Calculated properties

Y2ScB5 (Cmcm) | DFT (PBE) | atomic volume: 12.4 Å3/atom
Rh4IrB4 (P63/mmc) | r2SCAN meta-GGA | magnetic moment per atom: 0.00 μB/atom
FeSbAs (Pmn21) | r2SCAN meta-GGA | largest local moment: 1.89 μB | abs((N_↑ − N_↓)/(N_↑ + N_↓)) at EF: 0.0 %
Ca2Zn3Ge (P6/mmm) | r2SCAN meta-GGA | ρ: 4.62 g/cc | energy relative to competing phases: 54 meV atom⁻¹ | cohesive energy Ec: 2.49 eV atom⁻¹ | DOS at the Fermi level: 0.37 per eV per atom
RbV2S2F (P4/mmm) | r2SCAN+rVV10 | ρ: 3.80 g/cc | energy relative to competing phases: 152 meV atom⁻¹ | cohesive energy Ec: 4.67 eV atom⁻¹
ZrHgAs2 (P-4m2) | r2SCAN meta-GGA | ρ: 6.44 g/cc | energy relative to competing phases: 408 meV atom⁻¹ | cohesive energy Ec: 3.28 eV atom⁻¹ | DOS at the Fermi level: 0.02 per eV per atom
LiCuFe2Se4 (Pc) | r2SCAN+rVV10 | atomic volume: 21.7 Å3/atom
NaLiPb2F6 (R3) | r2SCAN+rVV10 | ρ: 6.81 g/cc | energy relative to competing phases: 35 meV atom⁻¹ | cohesive energy Ec: 4.18 eV atom⁻¹